Calculated properties

compound & symmetry & functional & result \\
\hline
NaLiRhO3 (sodium lithium rhodium oxide) & C2/m & DFT-r2SCAN & electric field gradient Vzz at Na -0.64 ×10²¹ V/m²; Na quadrupolar asymmetry parameter ηQ 0.33; Na quadrupolar coupling magnitude 1.62 MHz; highest Na NQR frequency 0.824 MHz; electric field gradient Vzz at Rh 4.36 ×10²¹ V/m²; Rh quadrupolar asymmetry parameter ηQ 0.76 \\
CaFe(NO)(CN)5·4H2O & P-1 & r2SCAN+rVV10 & electric field gradient Vzz at Ca -1.01 ×10²¹ V/m²; Ca quadrupolar asymmetry parameter ηQ 0.40; Ca quadrupolar coupling magnitude 0.999 MHz; highest Ca NQR frequency 0.211 MHz; electric field gradient Vzz at Fe 8.64 ×10²¹ V/m²; Fe quadrupolar asymmetry parameter ηQ 0.08 \\
Cl5 Cs2 F1 Ge1 & I4mm & r2SCAN+rVV10 & electric field gradient Vzz at Cs 3.90 ×10²¹ V/m²; Cs quadrupolar asymmetry parameter ηQ 0.13; Cs quadrupolar coupling magnitude 0.324 MHz; highest Cs NQR frequency 0.069 MHz; electric field gradient Vzz at Ge -2.71 ×10²¹ V/m²; Ge quadrupolar asymmetry parameter ηQ 0.00 \\
SrY2Ge2 (strontium yttrium germanide) & P4/mbm & DFT-r2SCAN & electric field gradient Vzz at Y 2.92 ×10²¹ V/m²; Y quadrupolar asymmetry parameter ηQ 0.41; electric field gradient Vzz at Sr 1.68 ×10²¹ V/m²; Sr quadrupolar asymmetry parameter ηQ 0.00; Sr quadrupolar coupling magnitude 12.4 MHz; highest Sr NQR frequency 2.07 MHz \\
intermetallic Mn3Al & I4/mmm & DFT-r2SCAN & electric field gradient Vzz at Al -1.00 ×10²¹ V/m²; Al quadrupolar asymmetry parameter ηQ 0.00; Al quadrupolar coupling magnitude 3.56 MHz; highest Al NQR frequency 1.07 MHz \\
intermetallic Mg6Pd7Al16 & Fm-3m & DFT-r2SCAN & electric field gradient Vzz at Mg 0.93 ×10²¹ V/m²; Mg quadrupolar asymmetry parameter ηQ 0.00; Mg quadrupolar coupling magnitude 4.48 MHz; highest Mg NQR frequency 1.34 MHz \\
Y2Al3Ge (yttrium aluminum germanide) & Pmm2 & DFT-r2SCAN & electric field gradient Vzz at Ge -2.92 ×10²¹ V/m²; Ge quadrupolar asymmetry parameter ηQ 0.57; Ge quadrupolar coupling magnitude 13.9 MHz; highest Ge NQR frequency 2.25 MHz \\
C12H32Br2CoO10 & P-1 & r2SCAN+rVV10 & electric field gradient Vzz at Co -11.4 ×10²¹ V/m²; Co quadrupolar asymmetry parameter ηQ 0.48; Co quadrupolar coupling magnitude 115 MHz; highest Co NQR frequency 24.1 MHz; electric field gradient Vzz at Br 11.2 ×10²¹ V/m²; Br quadrupolar asymmetry parameter ηQ 0.34 \\